Simulation summary

Ge-H bond oxidation of GeH3-H by H2O2/NH3 in water (3 further explicit waters, etchant at 1 mol/L, its parts already together, one-step oxidation) was studied in ωB97M-V/C-PCM//B3LYP-D4 (remark: this method missed its lab check; the change with temperature is unreliable; B3LYP-D4 and ωB97M-V disagree, so the saddle may be misplaced; probably too high, as this functional overestimates saddles with a long O-O bond; ωB97M-V's barriers for Ge and SiGe are far above those from measured etch rates), where its log10 k (Eyring, per bond, k in s⁻¹, 80 °C, 1 M preassociated etchant) equals -14.8. Within r2SCAN-D4/SMD//B3LYP-D4, the aqueous cleavage of the Si-N bond of Si(NH2)2(OH)-NHSiH3 (a cluster model of silicon nitride) by F⁻ (no further explicit waters, etchant at 1 mol/L, associative path) (remark: this method missed its lab check; the change with temperature is unreliable; with so few waters the barrier may be far off; ωB97M-V's Si-N barriers are far below those from measured etch rates) is found to have a log10(k_Eyring/s⁻¹) per bond at 80 °C with 1 mol/L etchant of 3.1. Within ωB97M-V/C-PCM//B3LYP-D4, the aqueous cleavage of the Si-Si bond of Si(OH)3-SiH2CH3 (a cluster model of carbon-doped silicon) by F⁻ (3 further explicit waters, etchant at 1 mol/L, associative path) (remark: this method missed its lab check; the change with temperature is unreliable) is found to have a log10(k_Eyring/s⁻¹) per bond at 80 °C with 1 mol/L etchant of 1.6. Within r2SCAN-D4/SMD//B3LYP-D4, the aqueous cleavage of the Si-O bond of Si(OSiH3)(CH3)2-OSiH3 (a cluster model of a low-k organosilicate) by OH⁻ with N(CH3)4⁺ (3 further explicit waters, etchant at 1 mol/L, its parts already together, associative path) (remark: this method missed its lab check; the change with temperature is unreliable) is found to have a log10 k (Eyring, per bond, k in s⁻¹, 80 °C, 1 M preassociated etchant) of 2.2. the aqueous cleavage of the Si-O bond of Si(NH2)2(OH)-OSiH3 (a cluster model of silicon oxynitride) by H2PO4⁻ (3 further explicit waters, etchant at 1 mol/L, associative path) was studied in PBE0-D3(BJ)/SMD//B3LYP-D4 (remark: this method missed its lab check; the change with temperature is unreliable; probably overstates the barrier, as another protonated group would leave first), where its log10(k_Eyring/s⁻¹) per bond at 80 °C with 1 mol/L etchant equals 3.6 and its log10(k_Eyring/s⁻¹) per bond at 160 °C with 1 mol/L etchant equals 5.4. Si-H bond cleavage in SiH(SiH3)(OH)-H (Si cluster model) by aqueous F⁻ (3 further explicit waters, etchant at 1 mol/L, associative path) was studied in DLPNO-CCSD(T)/CBS//B3LYP-D4 plus ωB97M-V/SMD solvation (remark: this method missed its lab check; the change with temperature is unreliable), where its log10(k_Eyring/s⁻¹) per bond at 80 °C with 1 mol/L etchant equals -2.7. Within LC-ωPBE-D3(BJ)/SMD//B3LYP-D4, Si-H bond oxidation by H2O2 together with HF in water, with the Si(SiH3)3-H cluster representing silicon (3 further explicit waters, etchant at 1 mol/L, its parts already together, one-step oxidation) (remark: this method missed its lab check; the change with temperature is unreliable) is found to have a log10 k (Eyring, per bond, k in s⁻¹, 80 °C, 1 M preassociated etchant) of -12.7. the wet-etch step in which aqueous F⁻ breaks the Ga-N bond of the GaN cluster model Ga(OH)F(H2O)-NHGa(OH)2(H2O) (3 further explicit waters, etchant at 1 mol/L, a path on which the metal first binds the new group) was studied in LC-ωPBE-D3(BJ)/SMD//B3LYP-D4 (remark: this method missed its lab check; the change with temperature is unreliable; the metal has fewer neighbors than in many solids, so may react far more easily than its film; the metal may hold too few waters; ωB97M-V's barriers on metals are below measured ones; forms with a further bridge, which can be much lower, were left out), where its log10(k_Eyring/s⁻¹) per bond at 80 °C with 1 mol/L etchant equals 2.5. the aqueous cleavage of the Si-N bond of Si(OPO(OH)2)(OH)2-NHSiH3 (a cluster model of nitride in phosphoric acid) by F⁻ with NH4⁺ (3 further explicit waters, etchant at 1 mol/L, its parts already together, associative path) was studied in r2SCAN-D4/SMD//B3LYP-D4 (remark: this method missed its lab check; the change with temperature is unreliable; a deeper minimum may come first, from which it would be higher; ωB97M-V's Si-N barriers are far below those from measured etch rates), where its log10 k (Eyring, per bond, k in s⁻¹, 80 °C, 1 M preassociated etchant) equals 7.7. cleavage of the Si-C bond in SiF3-CF3 by aqueous HF2⁻, a cluster model for as-deposited and plasma-treated low-k dielectrics (3 further explicit waters, etchant at 1 mol/L, associative path) was studied in ωB97M-V/C-PCM//B3LYP-D4 (remark: this method missed its lab check; the change with temperature is unreliable), where its log10(k_Eyring/s⁻¹) per bond at 80 °C with 1 mol/L etchant equals -3.0. the splitting of the Si–Cl bond in Si(SiH3)3–Cl (a cluster mimicking Si after halogen-based etching) on reaction with HF under aqueous conditions (1 further explicit water, etchant at 1 mol/L, associative path) was studied in PBE0-D3(BJ)/SMD//B3LYP-D4 (remark: this method missed its lab check; the change with temperature is unreliable), where its log10(k_Eyring/s⁻¹) per bond at 80 °C with 1 mol/L etchant equals 4.0. Within ωB97M-V/C-PCM//B3LYP-D4, the aqueous cleavage of the Si-O bond of Si(CH=CH2)(CH3)2-OSiH3 (a cluster model of a silylated oxide or low-k film) by H3PO4 (3 further explicit waters, etchant at 1 mol/L, direct path with no adduct) (remark: this method missed its lab check; the change with temperature is unreliable) is found to have a log10(k_Eyring/s⁻¹) per bond at 80 °C with 1 mol/L etchant of -4.4 and a log10(k_Eyring/s⁻¹) per bond at 160 °C with 1 mol/L etchant of -3.0. reaction of Sn(OH)3-OIn(OH)2(H2O) with H3PO4 in water breaking the Sn-O bond (cluster model of an In, Ga, Zn or Sn oxide such as IGZO or ITO) (3 further explicit waters, etchant at 1 mol/L, a path on which the metal first binds the new group) was studied in PBE0-D3(BJ)/SMD//B3LYP-D4 (remark: this method missed its lab check; the change with temperature is unreliable; the metal has fewer neighbors than in many solids, so may react far more easily than its film; the metal may hold too few waters; ωB97M-V's barriers on metals are below measured ones; forms with a further bridge, which can be much lower, were left out), where its log10(k_Eyring/s⁻¹) per bond at 80 °C with 1 mol/L etchant equals 3.8. the aqueous cleavage of the Nb-O bond of NbO(OH)2-ONbO(OH)2 (a cluster model of Nb2O5) by HF (3 further explicit waters, etchant at 1 mol/L, a path on which the metal first binds the new group) was studied in PBE0-D3(BJ)/SMD//B3LYP-D4 (remark: this method missed its lab check; the change with temperature is unreliable; the metal has fewer neighbors than in many solids, so may react far more easily than its film; the metal may hold too few waters; ωB97M-V's barriers on metals are below measured ones; forms with a further bridge, which can be much lower, were left out), where its log10(k_Eyring/s⁻¹) per bond at 80 °C with 1 mol/L etchant equals 8.5. the Si-O bond-breaking step in wet etching of Al silicate by aqueous HF plus H3O⁺ (cluster model SiF3-OAl(OH)2(H2O)) (3 further explicit waters, etchant at 1 mol/L, its parts already together, associative path) was studied in PBE0-D3(BJ)/SMD//B3LYP-D4 (remark: this method missed its lab check; the change with temperature is unreliable; the metal has fewer neighbors than in many solids, so may react far more easily than its film; the metal may hold too few waters; forms with a further bridge, which can be much lower, were left out), where its log10 k (Eyring, per bond, k in s⁻¹, 80 °C, 1 M preassociated etchant) equals 6.0. Si–O bond cleavage in SiF3-OTi(OH)3 (titanium silicate cluster model) by OH⁻ in aqueous solution (3 further explicit waters, etchant at 1 mol/L, associative path) was studied in r2SCAN-D4/SMD//B3LYP-D4 (remark: this method missed its lab check; the change with temperature is unreliable; the metal has fewer neighbors than in many solids, so may react far more easily than its film; the metal may hold too few waters; forms with a further bridge, which can be much lower, were left out), where its log10(k_Eyring/s⁻¹) per bond at 80 °C with 1 mol/L etchant equals 3.8.